MnWB (Pnma), (001) facet by r2SCAN → specific surface energy 3.02 J/m^2
PtNa2O2 (Immm), (001) facet by r2SCAN → specific surface energy 0.84 J/m^2
BaCCl (C2/m), (001) facet by vdW-DF-cx → specific surface energy 0.25 J/m^2
PtPd2Rb2 (P-3m1), (0001) facet by r2SCAN → specific surface energy 0.08 J/m^2
Ag2SrSi2 (I4/mmm), (101) facet by PBE → specific surface energy 0.89 J/m^2
La3CuTiS7 (P63), (10-11) surface by r2SCAN → specific surface energy 0.68 J/m^2
IrSc2 (I4/mmm), (001) facet by PBE → specific surface energy 0.97 J/m^2
ZrGeSb (P4/nmm), (001) facet by r2SCAN+rVV10 → specific surface energy 1.08 J/m^2
Sr2Pd2Al (Fdd2), (100) surface by r2SCAN → specific surface energy 0.85 J/m^2
beta-ZrSi (Cmcm), (001) surface by r2SCAN+rVV10 → specific surface energy 2.08 J/m^2
CoO2H (cobalt(III) oxyhydroxide) (R-3m), (01-18) facet, non-spin-polarized by r2SCAN+rVV10 → specific surface energy 1.44 J/m^2
Ba2PtAg (P21/m), (101) surface by r2SCAN → specific surface energy 0.46 J/m^2
Ru2CaSi2 (I4/mmm), (001) facet by r2SCAN → specific surface energy 1.30 J/m^2
ThIr3Ge2 (P6/mmm), (0001) surface by r2SCAN+rVV10 → specific surface energy 2.07 J/m^2
Ce3B2C3 (Cmmm), (010) surface by r2SCAN+rVV10 → specific surface energy 1.20 J/m^2
Au3In2 (P-3m1), (0001) surface by r2SCAN+rVV10 → specific surface energy 0.87 J/m^2
L12 Ir3Zr, (110) facet by PBE → specific surface energy 2.65 J/m^2
CsBa4Au5 (Cmcm), (021) surface by PBE → specific surface energy 0.31 J/m^2
Ce2N2Te (C2/m), (001) facet, alternative termination by r2SCAN+rVV10 (remark: may be polar) → specific surface energy 0.94 J/m^2
Ga4Zr5 (P63/mcm), (10-12) facet by r2SCAN → specific surface energy 1.77 J/m^2
Nb2BaO3N (Pmm2), (010) facet, alternative termination by r2SCAN → specific surface energy 1.60 J/m^2
α-silver gallate (R-3m), (01-12) facet by r2SCAN → specific surface energy 0.82 J/m^2
CsCuO2H2 (P21/c), (11-1) facet by r2SCAN+rVV10 → specific surface energy 0.24 J/m^2
ZnCaSi (P-6m2), (0001) facet by r2SCAN → specific surface energy 0.98 J/m^2